Simulation summary

At the ωB97X-D3(BJ) level, the gas-phase ligand-exchange reaction NbBr5 + SiH2I2 → NbBr4I + SiH2BrI shows a length of the reacting Nb–Br bond in the first reactant of 2.45 angstrom, a Mayer bond order of the reacting Nb-Br bond in the first reactant of 1.16, a Hirshfeld atomic charge on niobium in reactant 1 of 0.61 e, a second reactant's reacting Si–I bond length of 2.41 angstrom, a BO_Mayer(Si–I) of the reacting bond in reactant 2 of 1.18 and a Hirshfeld atomic charge q(Si) in the second reactant of 0.24 e.